r²SCAN on r²SCAN+rVV10 geometries predicts that a C atom (bonded to O and 2 C) of intact adsorbed hexafluoroacetylacetone (enol) on clean α-Al<sub>2</sub>O<sub>3</sub>(0001) (coverage 0.73 × 10¹⁴ cm⁻²) (remark: at best metastable, as a reacted form is lower; a bond of the surface opens) has an atoms-in-molecules (AIM) charge on C in the ground state of 0.48 e, a final-state Bader charge of C, including the core-hole charge of -0.51 e and a screening electrons gained by the adsorbate with the core hole (Bader count, which overstates charge transfer) of 0.23. ωB97X-D3(BJ) gives the reactant complex of the gas-phase oxygen transfer Ni(CO)3 + N2O → NiO(CO)3 + N2 (multiplicity: singlet) an entropy difference ΔS vs. free reactants (298 K, 1 bar) of -134.2 J/(mol K), a length of the extra nickel-nitrogen bond connecting the two reaction partners of 2.06 angstrom, a Mayer bond order of the additional Ni–N bond between the two reactants of 0.26 and a q<sub>Hirshfeld</sub> (first reactant fragment) of -0.10 e. r²SCAN+rVV10//rev-vdW-DF2 gives the reaction CH3CHCH2* → CH3CHCH* + H* on Si-terminated hexagonal MoSi2(10-11) (remark: not checked against measurements) a ΔE of reaction with adsorbates at infinite separation of 0.09 eV. r²SCAN predicts that vacancy-compensated Sr-doped Pca2₁ ZrO<sub>2</sub>, Sr on 3.12% of cation sites and vacancies on 1.56% of O sites (one Zr<sub>31</sub>SrO<sub>63</sub> quasi-random supercell as a single-domain (001) film, equibiaxial strain of -2%, Voigt axes set with 1 on the long axis and 3 on the polarization vector counted from the fluorite structure) (remark: not checked against measurements; functionals disagree widely) has an e33 of -0.78 C/m2. rev-vdW-DF2//r²SCAN+rVV10 gives an inhibitor layer of acetylacetone (enol) (bound by Hacac + H* → C5H7O2* + H2) on H-capped silicon (100)-(2×1) surface, one H on each atom of the dimers (in-plane cell area 1.18 nm²) (remark: r2SCAN+rVV10 missed its lab check on layers' densities and losses; this layer may not form) an areal density at saturation (limit: no sites left, or further molecules bound more than 0.5 eV less strongly than the first) of 3.4 molecules per nm². PBEsol on r²SCAN+rVV10 geometries predicts that Ruddlesden-Popper Sr3Ti2O7 with 1 Al for Ti and 1 Nb for Ti in 2 formula units (lowest arrangement found, stress-free, space group Amm2, the ideal Ruddlesden-Popper cell's axes a ≤ b) (remark: not checked against measurements) has an average oxygen Born charge along a of -2.79 e, an average Born effective charge of O along the b axis of -2.79 e and a Born effective charge along c averaged over all O ions of -2.63 e. ωB97M-V with measured sublimation enthalpies predicts that the reaction 1/2 [IrCl3]2(g) + 3 HCOOH(g) → Ir(s) + 3 CO2(g) + 3/2 H2(g) + 3 HCl(g) (remark: this method missed its lab check) has a ΔH(298 K) of reaction of -2.72 eV. HSE gives a Pd<sub>i</sub> center in tungstenite (tungsten disulfide) [P6<sub>3</sub>/mmc, #194] a d<sub>NN</sub>(Pd–S) at q = 0 of 2.20 angstrom. r²SCAN+rVV10 predicts that the etch step HBr(g) → Br (on 1 Al) + H (on 3 Al) (HBr breaking its H-Br bond) on bare Al(111) surface (1.10 nm² slab cell) has an interatomic Br-H distance in the activated complex (bond cleaved by the reaction) of 1.63 angstrom and a lower bound on the magnitude of the transition-state imaginary frequency of 360 cm-1. r²SCAN gives an O vacancy with one H inside, in amorphous InZnO (cation ratio In:Zn = 1:3) (defect charge -1, H bridging two Zn at 1.63 and 1.66 Å, H to nearest O 2.32 Å) (remark: a learned potential made the glass; this method's wavenumbers just missed their lab check) a highest hydrogen mode frequency, harmonic of 1639 cm-1 and a Bader atomic charge of H of -0.40 e. rev-vdW-DF2 predicts that the reaction SiCl(CH3)3* → Si(CH3)3* + Cl* on Co(0001) (remark: this method missed its lab check) has an energy barrier for the surface reaction from the adsorbed initial state of 0.62 eV and an E<sub>TS</sub> relative to the gas-phase reactant of 0.07 eV. optB86b-vdW on r²SCAN geometries predicts that dissolved Ti in CoSi2 [Fm-3m] (rich limits set by the pure elements or spontaneous vacancies, ignoring other compounds) (remark: not checked against measurements) has an equilibrium interstitial diffusion activation energy Q in the Co-rich limit, measured from its lowest-energy site of 3.06 eV and an equilibrium interstitial diffusion activation energy Q in the Si-rich limit, measured from its lowest-energy site of 3.06 eV. r²SCAN+rVV10 predicts that the reaction MoCl5 → MoCl4* + Cl* at a full inhibitor layer of diethyl sulfide (bound by Et2S → C2H5S* + C2H5*; 2.7 per nm²) on bare W(110) surface (in-plane cell area 1.48 nm²) (remark: not checked against measurements; the inhibitors move aside, over an unknown barrier) has a ΔE, separated reactants → adsorbed products of -3.34 eV. GGA-PBEsol gives wurtzite ZnO alloyed with Mg at 16.7% of the cation sites ((0001) epitaxial film, biaxial strain of 0%, alloy modelled by one Zn<sub>40</sub>Mg<sub>8</sub>O<sub>48</sub> SQS, spatially uniform P reversal passing through hexagonal BN-like layers) (remark: the same calculation in r2SCAN+rVV10 missed its lab check; real films switch at far lower fields) an intrinsic coercive field for forward switching, from the steepest slope of the energy path of 25.5 MV/cm and an intrinsic switching field from the maximum slope of the energy path, backward of 25.5 MV/cm. r²SCAN+rVV10 predicts that wurtzite GaN alloyed with Gd at 8.33% of the cation sites ((0001) epitaxial film, biaxial strain of -2%, alloy modelled by one Ga<sub>44</sub>Gd<sub>4</sub>N<sub>48</sub> SQS, spatially uniform P reversal passing through hexagonal BN-like layers) (remark: not checked against measurements) has a ΔE<sub>sw</sub> (switching barrier) of 594.7 meV per formula unit and an energy difference between the reversed and initial states at fixed dopant positions of 0.5 meV per formula unit. HSE predicts that amorphous In-Ga oxide (In:Ga = 1:1) (remark: a learned potential made the glass; not checked against measurements) has a mean effective mass of electrons of 0.257 m0.